First-principles data

- tetragonal TlCsSeO₄ (I4̄, #82): r2SCAN+SOC valence spin splitting 8 meV, conduction spin splitting 450 meV
- trigonal GaRaLiF₆ (P312, #149): r2SCAN+SOC valence spin splitting 34 meV, conduction spin splitting 0.00 meV
- CsK2TlI4 (P2/m): r2SCAN+SOC valence spin splitting 0.00 meV, valence spin splitting coefficient α 0.00 eV Å, conduction spin splitting 0.00 meV, conduction spin splitting coefficient α 0.00 eV Å
- rhombohedral KAsP₂O₈ (R3̄, #148): r2SCAN+SOC valence spin splitting 0.00 meV, valence spin splitting coefficient α 0.00 eV Å, conduction spin splitting 0.00 meV, conduction spin splitting coefficient α 0.00 eV Å
- Rb3YSc2Se6 (C2/m): r2SCAN+SOC valence spin splitting 0.00 meV, valence spin splitting coefficient α 0.00 eV Å, conduction spin splitting 0.00 meV, conduction spin splitting coefficient α 0.00 eV Å
- Zr2TiS6 (C2/m): r2SCAN+SOC valence spin splitting 0.00 meV, valence spin splitting coefficient α 0.00 eV Å, conduction spin splitting 0.00 meV, conduction spin splitting coefficient α 0.00 eV Å
- monoclinic SnBaTe₂ (P2₁/c, #14): r2SCAN+SOC valence spin splitting 0.00 meV, valence spin splitting coefficient α 0.00 eV Å, conduction spin splitting 0.00 meV, conduction spin splitting coefficient α 0.00 eV Å
- Cu2ZrBr6 (R-3): r2SCAN+SOC valence spin splitting 0.00 meV, valence spin splitting coefficient α 0.00 eV Å, conduction spin splitting 0.00 meV, conduction spin splitting coefficient α 0.00 eV Å
- triclinic C₆H₁₂Li₂O₁₂S₂ (P1̄, #2): r2SCAN+SOC valence spin splitting 0.00 meV, valence spin splitting coefficient α 0.00 eV Å, conduction spin splitting 0.00 meV, conduction spin splitting coefficient α 0.00 eV Å
- monoclinic Pb₂Cl₃F (C2/m, #12): r2SCAN+SOC valence spin splitting 0.00 meV, valence spin splitting coefficient α 0.00 eV Å, conduction spin splitting 0.00 meV, conduction spin splitting coefficient α 0.00 eV Å
- ThTeS (Pnma): r2SCAN+SOC valence spin splitting 0.00 meV, valence spin splitting coefficient α 0.00 eV Å, conduction spin splitting 0.00 meV, conduction spin splitting coefficient α 0.00 eV Å
- SrCaI4 (P2/m): r2SCAN+SOC valence spin splitting 0.00 meV, valence spin splitting coefficient α 0.00 eV Å, conduction spin splitting 0.00 meV, conduction spin splitting coefficient α 0.00 eV Å
- C13H15NO4Zn (P-1): r2SCAN+SOC valence spin splitting 0.00 meV, valence spin splitting coefficient α 0.00 eV Å, conduction spin splitting 0.00 meV, conduction spin splitting coefficient α 0.00 eV Å
- trigonal AgCoLi₂H₆ (P3̄m1, #164): r2SCAN+SOC valence spin splitting 0.00 meV, valence spin splitting coefficient α 0.00 eV Å, conduction spin splitting 0.00 meV, conduction spin splitting coefficient α 0.00 eV Å
- tetragonal La₂O₆S (I4̄2m, #121): r2SCAN+SOC valence spin splitting 1 meV, conduction spin splitting 0.00 meV
- tetragonal Tl₂RbFrCl₈ (I4̄, #82): r2SCAN+SOC valence spin splitting 20 meV, valence spin splitting coefficient α 0.07 eV Å, conduction spin splitting 0.00 meV